First-principles data

With optB86b-vdW, we obtain for tetragonal Al4Ca2Ga3Mg [P-4m2, tetragonal] a mean density of states in a window of roughly ±0.4 eV centred on EF of 0.298 states/eV per atom.